Calculated properties

According to r²SCAN, chalcopyrite copper aluminum ditelluride has a compression modulus of 56 GPa.
At the r²SCAN+U level, orthorhombic gallium ferrite [Pna2<sub>1</sub>] shows a compression modulus of 193 GPa. In experiments on it, the bulk modulus is 226 GPa (Pc2_1n).
At the r²SCAN level, Mn5 O8 Zr1 [C222<sub>1</sub>] shows a compression modulus of 144 GPa.
At the r²SCAN+U level, F1 Li1 Ni1 O1 [Pmc2<sub>1</sub>] shows a compression modulus of 94 GPa.
According to r²SCAN+rVV10, CoMnTe2 [P-4m2] has a compression modulus of 20 GPa.
At the r²SCAN level, As1 Fe1 Mn1 [P-62m] shows a compression modulus of 85 GPa.
At the PBEsol level, HfMo4C5 [R-3m] shows a compression modulus of 345 GPa.
At the r²SCAN+U level, Ge2 O6 Sr1 V1 [C2] shows a compression modulus of 118 GPa.
According to r²SCAN+U+rVV10, Fe10 Li9 S8 Se12 Zn1 [I-4] has a compression modulus of 43 GPa.
According to r²SCAN, Al9 Fe4 [I4/mmm] has a compression modulus of 121 GPa.
According to r²SCAN, In2MoO6 [P42/mnm] has a compression modulus of 189 GPa.
At the r²SCAN+rVV10 level, Ba1 Cu2 S2 [I4/mmm] shows a compression modulus of 77 GPa.
According to r²SCAN, Ta3Co5B2 [P4/mbm] has a compression modulus of 260 GPa.
At the r²SCAN level, S2 Sc3 Si1 [Immm] shows a compression modulus of 94 GPa.
According to PBEsol, Nb4VN6 [P-6c2] has a compression modulus of 281 GPa.
According to r²SCAN, LuCoC [P4/mmm] has a compression modulus of 145 GPa.
At the r²SCAN level, Cu3 Ir1 Mn3 Te1 [C2/m] shows a compression modulus of 121 GPa.
According to r²SCAN, Nb6BiSb [Pm-3] has a compression modulus of 174 GPa.
According to r²SCAN, barium zincate (BaZnO<sub>2</sub>) [P3<sub>1</sub>21] has a compression modulus of 93 GPa.
According to r²SCAN+U+rVV10, molybdenum tetrafluoride (MoF<sub>4</sub>) [I4/m] has a compression modulus of 44 GPa.
According to r²SCAN, Fe2 O5 Si1 [I4<sub>1</sub>/amd] has a compression modulus of 193 GPa.
At the r²SCAN+U level, Cu6 In1 O8 [Fm-3m] shows a compression modulus of 147 GPa.
At the r²SCAN+rVV10 level, Pb2 Sr1 [P-3m1] shows a compression modulus of 35 GPa.
According to r²SCAN+rVV10, Cr1 I1 Te1 [P3m1] has a compression modulus of 26 GPa.
At the r²SCAN+U level, trimanganese tetraoxide (Mn<sub>3</sub>O<sub>4</sub>) [Pbcm] shows a compression modulus of 159 GPa. When it is measured, the bulk modulus is 166.6 GPa (marokite type, powder, isothermal, high-pressure phase, extrapolated to zero pressure, K' assumed 4, diamond anvil cell XRD).
At the r²SCAN level, Al1 B2 O6 Y1 [P6<sub>3</sub>/m] shows a compression modulus of 181 GPa.
At the r²SCAN level, Al2 Co3 Ga2 [R-3m] shows a compression modulus of 134 GPa.
At the r²SCAN+rVV10 level, Na4MgWO6 [Fdd2] shows a compression modulus of 98 GPa.
At the r²SCAN level, La12 Sn1 V6 [R-3] shows a compression modulus of 34 GPa.
According to r²SCAN, In1 O4 Pa1 [C2/c] has a compression modulus of 178 GPa.
At the r²SCAN+rVV10 level, Ba2 Pb2 Sn4 Sr1 [P-3m1] shows a compression modulus of 38 GPa.
At the r²SCAN level, Mn8 Si1 V7 [Pm-3m] shows a compression modulus of 99 GPa.